Relaxed structures from a DFT study of the N vacancy at the threading edge (a-type) dislocation in GaN (P63mc)

They can include metastable forms and reference structures, such as a clean host or a free molecule. Learned potentials proposed many of the starting structures, and made any amorphous part.

The defect in the dipole's cell (Ga340N339, charge -2, net moment 1 μB), relaxed in r2SCAN:
679
Lattice="27.1075 0 -0.0001 1.6682 27.6389 -0.0003 0 0 10.3674" pbc="T T T"
Ga 22.774 0.138 0.002
Ga 19.428 0.163 -0.001
Ga 26.158 0.291 0.006
Ga 16.017 0.372 0
Ga 2.472 0.508 0.005
Ga 12.62 0.571 0.001
Ga 5.877 0.686 0.004
Ga 9.24 0.715 0.003
Ga 21.118 2.877 0
Ga 24.426 2.91 0.001
Ga 0.68 3.052 0.003
Ga 4.099 3.26 0.004
Ga 7.565 3.464 0.003
Ga 27.412 8.498 0
Ga 14.979 8.607 -0.001
Ga 3.349 8.694 0.002
Ga 12.252 14.53 0
Ga 9.205 14.636 0
Ga 13.812 17.265 0.001
Ga 7.667 17.4 0.001
Ga 10.754 17.38 0.002
Ga 15.444 20 0
Ga 6.079 20.137 0.002
Ga 12.345 20.119 0.003
Ga 9.216 20.169 0.003
Ga 24.877 22.164 0.035
Ga 4.365 22.818 0
Ga 14.043 22.824 -0.001
Ga 7.602 22.902 0.001
Ga 10.827 22.903 0.001
Ga 22.763 24.962 0.004
Ga 26.198 25.124 0.011
Ga 2.531 25.403 0.002
Ga 15.858 25.454 -0.001
Ga 5.901 25.571 0.002
Ga 9.22 25.638 0.002
Ga 12.525 25.595 0.001
N 21.172 8.395 1.948
N 24.302 8.402 1.947
N 18.054 8.475 1.949
N 27.416 8.504 1.947
N 14.969 8.625 1.947
N 3.356 8.71 1.943
N 11.962 8.842 1.934
N 6.197 9.113 1.902
N 9.145 9.216 1.888
N 19.677 11.236 1.94
N 22.73 11.176 1.935
N 25.784 11.24 1.934
N 1.686 11.432 1.936
N 16.651 11.386 1.943
N 13.66 11.585 1.94
N 4.621 11.745 1.928
N 7.657 11.919 1.922
N 10.722 11.85 1.924
N 21.232 13.992 1.925
N 24.249 13.967 1.912
N 18.234 14.148 1.936
N 27.242 14.155 1.924
N 15.248 14.347 1.94
N 3.097 14.434 1.931
N 6.127 14.614 1.934
N 12.265 14.551 1.937
N 9.21 14.65 1.936
N 22.769 16.742 1.906
N 19.807 16.884 1.917
N 25.72 16.859 1.902
N 1.56 17.143 1.92
N 16.831 17.108 1.938
N 4.587 17.328 1.936
N 13.82 17.284 1.942
N 7.669 17.409 1.941
N 10.76 17.392 1.943
N 21.556 19.561 1.905
N 18.53 19.84 1.934
N 26.921 19.813 1.921
N 2.935 20.022 1.939
N 15.454 20.01 1.945
N 6.072 20.137 1.946
N 12.349 20.125 1.948
N 9.216 20.17 1.949
N 24.913 22.356 1.944
N 20.488 22.483 1.927
N 28.212 22.629 1.948
N 17.254 22.676 1.948
N 19.418 0.147 1.971
N 22.764 0.126 1.972
N 16.01 0.344 1.965
N 26.168 0.278 1.971
N 2.478 0.479 1.968
N 12.618 0.544 1.966
N 5.88 0.666 1.972
N 9.238 0.697 1.972
N 17.803 2.937 1.964
N 21.114 2.867 1.964
N 24.423 2.894 1.966
N 0.684 3.029 1.968
N 14.434 3.107 1.964
N 4.103 3.23 1.972
N 11.024 3.309 1.969
N 7.566 3.455 1.983
N 19.515 5.639 1.959
N 22.76 5.612 1.959
N 16.253 5.741 1.96
N 26.026 5.667 1.961
N 2.24 5.813 1.967
N 12.934 5.918 1.963
N 5.655 6.078 1.979
N 9.517 6.201 1.972
N 4.365 22.803 1.954
N 14.042 22.817 1.953
N 7.604 22.892 1.955
N 10.827 22.895 1.956
N 22.718 24.957 1.982
N 19.23 25.225 1.963
N 26.231 25.154 1.974
N 2.546 25.378 1.963
N 15.851 25.43 1.96
N 5.908 25.55 1.963
N 9.222 25.622 1.964
N 12.523 25.578 1.962
Ga 24.281 15.794 2.548
Ga 23.092 18.582 2.55
Ga 25.443 18.738 2.54
Ga 19.451 2.001 2.592
Ga 22.77 1.976 2.594
Ga 26.131 2.11 2.597
Ga 16.082 2.179 2.593
Ga 2.427 2.309 2.6
Ga 12.688 2.381 2.596
Ga 5.862 2.516 2.603
Ga 9.27 2.554 2.6
Ga 21.132 4.71 2.593
Ga 24.403 4.736 2.594
Ga 17.863 4.781 2.592
Ga 0.609 4.861 2.596
Ga 14.549 4.941 2.591
Ga 3.993 5.058 2.604
Ga 11.153 5.147 2.596
Ga 7.528 5.309 2.641
Ga 19.59 7.482 2.593
Ga 22.741 7.455 2.592
Ga 25.893 7.507 2.594
Ga 1.911 7.638 2.597
Ga 16.459 7.582 2.593
Ga 13.368 7.737 2.594
Ga 4.952 7.847 2.602
Ga 10.378 7.946 2.592
Ga 21.191 10.235 2.589
Ga 24.276 10.242 2.588
Ga 18.122 10.318 2.592
Ga 27.345 10.346 2.59
Ga 15.089 10.47 2.592
Ga 3.253 10.553 2.591
Ga 12.097 10.678 2.589
Ga 6.179 10.916 2.594
Ga 9.176 10.994 2.59
Ga 22.741 13.009 2.579
Ga 19.698 13.075 2.585
Ga 25.793 13.077 2.578
Ga 16.686 13.231 2.589
Ga 1.688 13.278 2.583
Ga 13.694 13.429 2.59
Ga 4.652 13.565 2.591
Ga 7.673 13.719 2.593
Ga 10.713 13.657 2.593
Ga 21.267 15.825 2.571
Ga 18.264 15.987 2.585
Ga 27.254 16.006 2.567
Ga 15.275 16.192 2.589
Ga 3.111 16.27 2.585
Ga 6.14 16.436 2.592
Ga 12.263 16.377 2.593
Ga 9.208 16.469 2.594
Ga 19.955 18.695 2.568
Ga 16.939 18.95 2.584
Ga 1.421 18.978 2.567
Ga 13.871 19.118 2.59
Ga 4.523 19.159 2.586
Ga 7.647 19.237 2.591
Ga 10.77 19.221 2.592
Ga 26.581 21.64 2.553
Ga 18.778 21.665 2.584
Ga 2.761 21.847 2.583
Ga 15.607 21.842 2.587
Ga 5.998 21.967 2.589
Ga 9.212 22.002 2.591
Ga 12.414 21.958 2.59
Ga 24.557 24.087 2.587
Ga 20.9 24.28 2.589
Ga 27.989 24.435 2.586
Ga 17.485 24.496 2.587
Ga 4.257 24.629 2.589
Ga 7.575 24.726 2.591
Ga 10.86 24.732 2.591
Ga 14.152 24.65 2.589
Ga 22.765 26.836 2.591
Ga 26.165 26.974 2.594
Ga 19.338 27.056 2.59
Ga 2.474 27.2 2.595
Ga 15.939 27.26 2.592
Ga 5.875 27.385 2.595
Ga 12.566 27.42 2.593
Ga 9.229 27.466 2.595
Ga 7.7 8.418 2.721
Ga 21.729 21.262 2.688
N 19.592 7.479 4.541
N 22.74 7.453 4.541
N 25.889 7.505 4.54
N 1.9 7.631 4.537
N 16.468 7.574 4.539
N 13.393 7.722 4.532
N 4.931 7.825 4.531
N 10.421 7.918 4.519
N 7.715 8.131 4.521
N 21.188 10.219 4.532
N 24.28 10.226 4.53
N 18.116 10.299 4.534
N 27.355 10.325 4.53
N 15.084 10.447 4.535
N 3.27 10.529 4.531
N 12.092 10.657 4.528
N 6.202 10.866 4.514
N 9.168 10.955 4.505
N 19.683 13.046 4.524
N 22.74 12.985 4.518
N 25.808 13.049 4.516
N 1.714 13.247 4.523
N 16.667 13.201 4.531
N 13.678 13.403 4.532
N 4.679 13.532 4.523
N 10.703 13.633 4.524
N 7.682 13.693 4.521
N 21.236 15.783 4.502
N 24.288 15.76 4.482
N 18.236 15.951 4.524
N 27.288 15.965 4.504
N 3.143 16.235 4.524
N 15.255 16.165 4.533
N 6.158 16.413 4.529
N 12.251 16.356 4.533
N 9.209 16.452 4.531
N 22.845 18.513 4.518
N 19.851 18.666 4.491
N 25.69 18.682 4.524
N 1.535 18.949 4.504
N 16.898 18.927 4.529
N 4.569 19.143 4.53
N 13.854 19.103 4.537
N 7.663 19.227 4.537
N 10.768 19.211 4.539
N 21.853 21.314 4.52
N 26.713 21.64 4.508
N 18.78 21.665 4.539
N 15.601 21.842 4.544
N 2.799 21.855 4.541
N 6.013 21.974 4.545
N 9.218 22.006 4.546
N 12.413 21.959 4.546
N 19.447 2.029 4.559
N 22.773 2.009 4.56
N 26.135 2.146 4.559
N 16.08 2.211 4.555
N 2.434 2.35 4.562
N 12.687 2.412 4.56
N 5.869 2.544 4.571
N 9.271 2.577 4.57
N 21.132 4.726 4.552
N 17.864 4.797 4.551
N 24.404 4.756 4.553
N 0.608 4.886 4.555
N 14.556 4.961 4.551
N 3.996 5.089 4.565
N 11.16 5.171 4.56
N 7.551 5.323 4.595
N 24.529 24.171 4.563
N 20.891 24.312 4.557
N 17.484 24.518 4.553
N 28.003 24.492 4.554
N 4.268 24.661 4.553
N 7.582 24.746 4.553
N 10.863 24.747 4.553
N 14.151 24.668 4.553
N 22.761 26.877 4.568
N 26.166 27.021 4.563
N 19.333 27.095 4.556
N 2.484 27.249 4.559
N 15.936 27.292 4.556
N 5.885 27.419 4.56
N 12.565 27.445 4.559
N 9.234 27.489 4.56
Ga 22.781 16.726 5.138
Ga 25.717 16.87 5.136
Ga 21.422 19.565 5.129
Ga 27.054 19.833 5.149
Ga 22.774 0.143 5.186
Ga 19.427 0.166 5.183
Ga 26.162 0.298 5.189
Ga 16.017 0.372 5.184
Ga 2.473 0.508 5.188
Ga 12.621 0.571 5.185
Ga 5.877 0.685 5.187
Ga 9.24 0.715 5.186
Ga 21.118 2.879 5.183
Ga 24.426 2.912 5.185
Ga 17.807 2.954 5.182
Ga 0.681 3.054 5.186
Ga 14.439 3.132 5.182
Ga 4.099 3.261 5.187
Ga 11.025 3.341 5.182
Ga 7.566 3.464 5.186
Ga 19.52 5.644 5.181
Ga 22.761 5.619 5.182
Ga 16.261 5.747 5.178
Ga 26.022 5.678 5.182
Ga 2.231 5.826 5.18
Ga 12.941 5.926 5.172
Ga 5.653 6.098 5.177
Ga 9.502 6.239 5.167
Ga 21.174 8.391 5.181
Ga 24.302 8.4 5.181
Ga 18.059 8.465 5.182
Ga 27.413 8.498 5.183
Ga 14.978 8.607 5.182
Ga 3.35 8.694 5.186
Ga 11.976 8.819 5.18
Ga 6.236 9.058 5.171
Ga 9.128 9.165 5.16
Ga 19.676 11.223 5.179
Ga 22.734 11.171 5.177
Ga 25.791 11.235 5.177
Ga 1.695 11.42 5.179
Ga 16.647 11.365 5.181
Ga 13.656 11.563 5.181
Ga 4.642 11.719 5.178
Ga 10.708 11.824 5.179
Ga 7.661 11.897 5.179
Ga 21.233 13.981 5.171
Ga 24.26 13.975 5.166
Ga 18.227 14.124 5.177
Ga 27.253 14.152 5.168
Ga 15.239 14.323 5.181
Ga 3.112 14.415 5.176
Ga 12.252 14.53 5.183
Ga 6.135 14.6 5.181
Ga 9.205 14.637 5.183
Ga 19.803 16.862 5.169
Ga 1.565 17.13 5.169
Ga 16.824 17.085 5.178
Ga 4.591 17.317 5.18
Ga 13.811 17.266 5.184
Ga 7.668 17.401 5.184
Ga 10.754 17.381 5.185
Ga 18.494 19.826 5.17
Ga 2.97 20.022 5.175
Ga 15.442 20 5.181
Ga 6.08 20.137 5.183
Ga 12.344 20.119 5.185
Ga 9.216 20.168 5.185
Ga 24.97 22.314 5.246
Ga 20.528 22.478 5.159
Ga 17.267 22.679 5.174
Ga 28.212 22.655 5.184
Ga 4.359 22.818 5.182
Ga 14.046 22.824 5.182
Ga 7.6 22.902 5.184
Ga 10.827 22.903 5.185
Ga 22.76 24.973 5.19
Ga 26.21 25.155 5.202
Ga 19.25 25.252 5.184
Ga 2.532 25.405 5.187
Ga 15.86 25.452 5.183
Ga 5.901 25.57 5.185
Ga 9.22 25.638 5.186
Ga 12.525 25.595 5.184
Ga 24.202 19.639 5.336
N 21.351 19.525 7.043
N 16.01 0.344 7.148
N 12.617 0.544 7.149
N 17.803 2.937 7.148
N 21.113 2.868 7.148
N 14.434 3.106 7.148
N 19.515 5.638 7.142
N 22.76 5.612 7.142
N 16.253 5.74 7.144
N 26.027 5.667 7.145
N 12.933 5.917 7.147
N 21.171 8.392 7.131
N 24.302 8.4 7.131
N 18.052 8.471 7.132
N 27.417 8.503 7.131
N 14.968 8.623 7.131
N 3.356 8.709 7.127
N 11.962 8.842 7.118
N 6.197 9.113 7.086
N 9.145 9.216 7.072
N 19.673 11.227 7.122
N 22.73 11.171 7.118
N 25.785 11.236 7.117
N 1.688 11.429 7.12
N 16.648 11.381 7.126
N 13.659 11.584 7.123
N 4.622 11.743 7.111
N 10.721 11.849 7.108
N 7.657 11.918 7.106
N 21.22 13.967 7.106
N 24.25 13.963 7.098
N 18.226 14.135 7.118
N 27.247 14.147 7.105
N 15.244 14.344 7.124
N 3.099 14.43 7.114
N 12.263 14.55 7.121
N 6.129 14.612 7.117
N 9.209 14.649 7.119
N 22.744 16.652 7.059
N 25.722 16.819 7.064
N 19.784 16.864 7.106
N 1.565 17.143 7.11
N 16.817 17.104 7.121
N 4.594 17.327 7.12
N 13.813 17.284 7.125
N 7.671 17.408 7.125
N 10.758 17.392 7.126
N 18.454 19.845 7.116
N 27.081 19.848 7.08
N 2.996 20.031 7.117
N 15.424 20.015 7.125
N 6.094 20.14 7.128
N 12.34 20.127 7.131
N 9.22 20.172 7.131
N 20.467 22.484 7.106
N 25.063 22.463 7.102
N 28.25 22.646 7.128
N 17.241 22.681 7.128
N 4.381 22.811 7.134
N 14.037 22.821 7.136
N 7.61 22.896 7.138
N 10.827 22.898 7.139
N 19.231 25.224 7.148
N 2.554 25.387 7.146
N 15.849 25.432 7.143
N 5.912 25.554 7.146
N 9.223 25.624 7.147
N 12.523 25.58 7.146
N 19.418 0.148 7.154
N 22.765 0.131 7.156
N 26.175 0.29 7.154
N 2.481 0.483 7.152
N 5.881 0.668 7.155
N 9.239 0.699 7.155
N 24.423 2.896 7.15
N 0.687 3.034 7.151
N 4.104 3.232 7.155
N 11.024 3.309 7.153
N 7.566 3.456 7.167
N 2.242 5.814 7.15
N 5.656 6.078 7.163
N 9.516 6.201 7.156
N 22.723 24.957 7.167
N 26.249 25.189 7.163
N 24.164 19.559 7.252
Ga 22.765 18.429 7.71
Ga 25.736 18.64 7.7
Ga 19.45 2.001 7.776
Ga 22.769 1.979 7.778
Ga 26.134 2.117 7.782
Ga 16.082 2.179 7.777
Ga 2.429 2.312 7.784
Ga 12.687 2.382 7.779
Ga 5.863 2.517 7.786
Ga 9.271 2.555 7.784
Ga 21.132 4.71 7.777
Ga 24.403 4.737 7.778
Ga 17.863 4.781 7.775
Ga 0.61 4.864 7.78
Ga 14.549 4.941 7.775
Ga 3.994 5.059 7.787
Ga 11.153 5.146 7.779
Ga 7.529 5.309 7.825
Ga 19.59 7.481 7.776
Ga 22.741 7.454 7.776
Ga 25.893 7.507 7.777
Ga 1.911 7.638 7.781
Ga 16.458 7.58 7.777
Ga 13.367 7.735 7.777
Ga 4.953 7.847 7.785
Ga 10.378 7.946 7.776
Ga 21.19 10.232 7.773
Ga 24.277 10.24 7.772
Ga 18.119 10.313 7.776
Ga 27.345 10.344 7.774
Ga 15.087 10.467 7.776
Ga 3.254 10.551 7.775
Ga 12.095 10.677 7.773
Ga 6.18 10.915 7.778
Ga 9.175 10.993 7.773
Ga 22.74 13.003 7.763
Ga 19.688 13.059 7.771
Ga 25.794 13.071 7.763
Ga 16.679 13.224 7.773
Ga 1.692 13.272 7.768
Ga 13.691 13.426 7.774
Ga 4.654 13.563 7.775
Ga 7.674 13.717 7.777
Ga 10.712 13.656 7.777
Ga 21.232 15.781 7.765
Ga 24.279 15.782 7.751
Ga 18.241 15.97 7.768
Ga 27.268 15.983 7.759
Ga 15.264 16.188 7.773
Ga 3.119 16.264 7.768
Ga 6.144 16.432 7.776
Ga 12.259 16.375 7.777
Ga 9.208 16.468 7.778
Ga 19.831 18.676 7.777
Ga 16.889 18.947 7.772
Ga 1.516 18.987 7.771
Ga 13.854 19.118 7.775
Ga 4.559 19.158 7.774
Ga 7.658 19.236 7.776
Ga 10.768 19.221 7.777
Ga 21.65 21.193 7.838
Ga 26.646 21.639 7.761
Ga 18.755 21.665 7.768
Ga 15.598 21.843 7.769
Ga 2.787 21.853 7.766
Ga 6.007 21.97 7.772
Ga 9.215 22.004 7.774
Ga 12.411 21.959 7.773
Ga 24.577 24.12 7.8
Ga 20.901 24.271 7.777
Ga 27.997 24.446 7.771
Ga 17.483 24.498 7.77
Ga 4.262 24.634 7.773
Ga 7.577 24.729 7.775
Ga 10.86 24.733 7.775
Ga 14.15 24.652 7.772
Ga 22.765 26.838 7.776
Ga 26.173 26.995 7.785
Ga 19.339 27.055 7.774
Ga 2.477 27.206 7.78
Ga 15.938 27.262 7.775
Ga 5.877 27.388 7.779
Ga 12.566 27.421 7.776
Ga 9.23 27.467 7.778
Ga 7.7 8.417 7.905
N 22.832 18.503 9.631
N 25.714 18.647 9.626
Ga 24.195 19.915 9.632
N 19.447 2.027 9.743
N 22.773 2.006 9.745
N 26.134 2.143 9.745
N 16.08 2.211 9.739
N 2.434 2.35 9.746
N 12.687 2.413 9.744
N 21.132 4.725 9.736
N 17.864 4.796 9.735
N 24.403 4.755 9.737
N 0.607 4.885 9.739
N 14.556 4.961 9.735
N 3.995 5.089 9.749
N 11.16 5.171 9.744
N 19.592 7.479 9.725
N 22.74 7.453 9.724
N 25.889 7.505 9.723
N 1.9 7.63 9.721
N 16.469 7.574 9.723
N 13.393 7.722 9.716
N 4.931 7.825 9.715
N 10.421 7.918 9.703
N 7.715 8.131 9.705
N 21.188 10.22 9.716
N 24.28 10.226 9.714
N 18.117 10.3 9.719
N 27.355 10.325 9.715
N 15.084 10.447 9.719
N 3.27 10.529 9.715
N 12.092 10.657 9.712
N 6.202 10.866 9.698
N 9.168 10.955 9.689
N 19.686 13.049 9.71
N 22.74 12.985 9.7
N 25.808 13.049 9.7
N 1.713 13.247 9.708
N 16.668 13.201 9.716
N 13.679 13.403 9.717
N 4.679 13.531 9.707
N 10.703 13.633 9.708
N 7.682 13.693 9.705
N 21.253 15.793 9.696
N 24.287 15.765 9.678
N 18.237 15.95 9.707
N 27.278 15.965 9.693
N 3.143 16.233 9.706
N 15.256 16.165 9.717
N 6.157 16.413 9.713
N 12.251 16.356 9.717
N 9.209 16.451 9.715
N 19.863 18.67 9.709
N 16.899 18.928 9.718
N 1.53 18.951 9.712
N 4.569 19.143 9.719
N 13.855 19.103 9.723
N 7.663 19.227 9.722
N 10.769 19.21 9.724
N 21.776 21.29 9.656
N 26.752 21.632 9.711
N 18.758 21.669 9.723
N 15.594 21.842 9.727
N 2.817 21.856 9.724
N 6.019 21.974 9.729
N 9.219 22.006 9.73
N 12.411 21.959 9.73
N 20.887 24.307 9.743
N 17.48 24.52 9.736
N 28.006 24.488 9.739
N 4.27 24.662 9.738
N 7.583 24.747 9.737
N 10.863 24.747 9.737
N 14.15 24.668 9.737
N 19.333 27.095 9.74
N 2.484 27.248 9.744
N 15.935 27.294 9.74
N 5.885 27.42 9.744
N 12.565 27.445 9.743
N 9.234 27.49 9.744
N 5.869 2.544 9.755
N 9.271 2.577 9.754
N 7.551 5.324 9.779
N 24.522 24.135 9.767
N 22.76 26.872 9.752
N 26.163 27.009 9.754
Ga 9.128 9.165 10.344
Ga 24.26 13.975 10.349
Ga 25.707 16.891 10.345
Ga 20.511 22.472 10.336
Ga 17.807 2.954 10.365
Ga 14.439 3.132 10.366
Ga 11.025 3.341 10.366
Ga 19.52 5.644 10.364
Ga 22.761 5.619 10.366
Ga 16.261 5.747 10.362
Ga 26.022 5.678 10.365
Ga 2.231 5.825 10.364
Ga 12.941 5.926 10.356
Ga 5.653 6.098 10.361
Ga 9.502 6.239 10.351
Ga 21.174 8.391 10.365
Ga 24.302 8.4 10.365
Ga 18.059 8.466 10.366
Ga 11.976 8.819 10.363
Ga 6.236 9.058 10.355
Ga 19.678 11.226 10.365
Ga 22.734 11.173 10.361
Ga 25.791 11.235 10.361
Ga 1.694 11.421 10.363
Ga 16.648 11.365 10.366
Ga 13.656 11.563 10.365
Ga 4.642 11.719 10.363
Ga 10.709 11.824 10.363
Ga 7.661 11.896 10.362
Ga 21.239 13.987 10.359
Ga 18.228 14.124 10.363
Ga 27.251 14.154 10.356
Ga 15.239 14.323 10.365
Ga 3.111 14.414 10.361
Ga 6.135 14.6 10.366
Ga 22.8 16.755 10.357
Ga 19.806 16.859 10.354
Ga 1.562 17.126 10.351
Ga 16.826 17.084 10.363
Ga 4.589 17.316 10.365
Ga 21.465 19.564 10.351
Ga 18.5 19.832 10.358
Ga 27.012 19.818 10.351
Ga 2.966 20.026 10.366
Ga 28.222 22.647 10.363
Ga 17.256 22.682 10.36
Ga 19.248 25.251 10.365
